Pd2 Se1 Te1 in P-6m2 | DFT-PBEsol | volume per atom: 19 A^3/atom
B1 C1 U1 in Cmcm | DFT (r2SCAN) | volume per atom: 12 A^3/atom